Calculated properties

| Formula | Symmetry | Method | Heat of formation [eV per atom] |
|---|---|---|---|
| monoclinic SrCa2LaTe4 | #10 | r2SCAN+rVV10 | -1.90 |
| Sr2GeS4 | Ama2 | r2SCAN+rVV10 | -1.65 |
| tetragonal Na2TlSbS4 | #114 | r2SCAN+rVV10 | -0.77 |
| Ba2Sr6Cu3Co5O24 | P2 | r2SCAN+U | -1.75 |
| C15H19AuClN3O | P-1 | r2SCAN+rVV10 | -0.13 |
| orthorhombic Fr2PoS2 | #36 | r2SCAN+rVV10 | -0.95 |
| tetragonal Nb2Ni9Ga | #123 | r2SCAN | -0.25 |
| hexagonal Ti5CoSb3 | #193 | r2SCAN | -0.53 |
| Ba6PoO8 | Fm-3m | r2SCAN | -2.49 |
| Ca2MnAlO6 | P21/c | r2SCAN+U | -2.75 |
| tetragonal TiMo7 | #123 | r2SCAN | -0.09 |
| UNp2HfN4 | P2/m | r2SCAN | -1.68 |
| tetragonal SrRu2AsP | #107 | r2SCAN | -0.91 |
| Cd5V3O(PO4)6 | C2/c | r2SCAN+U | -2.33 |
| monoclinic HgIn3F3 | #11 | r2SCAN+rVV10 | -1.54 |
| Cs2RbNpCl6 | P21/c | r2SCAN+rVV10 | -2.42 |
| orthorhombic CaLa2Cu | #63 | r2SCAN | -0.02 |
| BiFe2ScO6 | R3 | r2SCAN+U | -2.12 |
| monoclinic Li2Pb3Se4 | #12 | r2SCAN+rVV10 | -0.87 |
| rhombohedral CsMo6Te7 | #148 | r2SCAN+rVV10 | -0.46 |
| monoclinic Li2Mn2Br7 | #12 | r2SCAN+U+rVV10 | -1.20 |
| orthorhombic Ca2PdF6 | #64 | r2SCAN | -3.29 |
| triclinic C18H34CoN4O14 | #2 | r2SCAN+rVV10 | -0.59 |
| cubic CuAuZnAl | #216 | r2SCAN | -0.21 |
| monoclinic Cs2NbSeS2 | #12 | r2SCAN+rVV10 | -1.42 |
| NaBa3SbS6 | R-3c | r2SCAN+rVV10 | -1.67 |
| tetragonal Hf2ZrNi | #123 | r2SCAN | -0.19 |
| orthorhombic CeSeS | #71 | r2SCAN | -2.02 |
| monoclinic Rb2Mg3SnAs4 | #8 | r2SCAN+rVV10 | -0.69 |
| tetragonal AgMnOSe | #129 | r2SCAN | -0.94 |
| monoclinic RbNaHgCl4 | #11 | r2SCAN+rVV10 | -1.60 |
| tetragonal Cu2CdMnS4 | #121 | r2SCAN | -0.59 |